DFT results

BaY2ZnO5 [I4/mcm] was studied in r2SCAN, of the electrons alone, at long wavelengths, where its Δn equals 0.005 and its index of refraction (n) equals 2.072.
Hf2MnAl3 [R-3m] was studied in r2SCAN, where its max. atomic moment equals 3.25 μ_B, its net magnetization equals 0.00 T, its modulus of the electron spin polarization P(E_F) equals 0.00 % and its magnetic energy difference ΔE = E_other − E_FM (lowest-energy other order) equals -8 meV per magnetic atom.
Within HSE06, geikielite (MgTiO3) [R-3] (temperature: 300) is found to have a κ_ph at 300 K along the most thermally conductive direction, from the BTE at the HSE06 level of 11.48 W/mK, a HSE06-BTE average κ_lat at 300 K with no isotope scattering of 11.27 W/mK, a fractional four-phonon scattering rate Γ_4/Γ_tot of heat-carrying phonons at 300 K from the HSE06 Boltzmann transport equation (BTE) of 4.4 %, a κ-weighted median phonon MFP (HSE06, BTE, 300 K) of 43.8 nm, a lattice thermal conductivity κ_a at 300 K (Boltzmann transport, HSE06 hybrid functional) of 11.48 W/mK and a HSE06-BTE κ_l ∥ b at 300 K of 11.48 W/mK. In the lab, it shows a thermal conductivity of 6.7 W/(m K) (ceramic, 298 K, 1.7% porosity).
CdBeSe2 [Pna21] was studied in r2SCAN, where its phonon thermal conductivity κ_ph in the direction where it is highest, from the Boltzmann equation with r2SCAN at 300 K equals 7.06 W/mK.
Within r2SCAN with independent particles and HSE06's gap, at long wavelengths, scheelite-type SrMoO4 [I41/a] is found to have an IPA birefringence Δn(0) in the static limit of 0.044 and a long-wavelength refractive index (IPA) of 1.98. In experiments on it, the refractive index is 1.91 (at 589 nm).
Within r2SCAN, a Sr3Mg7Ga4(40-3) slab [C2/m] is found to have a specific surface energy of 0.83 J/m^2.
MgZn4S5 [I-4] (temperature: 600, bands: hse06, carriers: electrons, doping: 19) was studied in perturbation theory (r2SCAN), where its electronic dielectric constant supplied to AMSET equals 5.0.
Within HSE06, PKU-5 (Al4B6O15) (temperature: 300) is found to have a κ_L,c (300 K, BTE, HSE06) of 22.70 W/mK.
Within r2SCAN+rVV10, LiLa2Te3 [Immm] is found to have a computed bandgap energy of 0.00 eV.
RuAsTe [P21/c] was studied in QSGW with the vertex, where its bandgap E_g (QSGW + vertex) equals 1.29 eV and its minimum direct band gap from QSGW with vertex corrections equals 1.56 eV.
Be2GeSiAs4 [I-4] was studied in r2SCAN, where its theoretical density equals 4.49 g cm⁻³, its energy above the lowest-energy combination of other phases equals 0 meV per atom and its cohesive energy (E_coh) equals 3.72 eV per atom.
X2 phase Y2SiO5 was studied in r2SCAN, where its theoretical density equals 4.43 g cm⁻³, its energy above the lowest-energy combination of other phases equals -36 meV per atom and its cohesive energy (E_coh) equals 7.04 eV per atom. Experimentally, it has a density of 4.44 g/cm³ (single crystal, X-ray density, X-ray diffraction).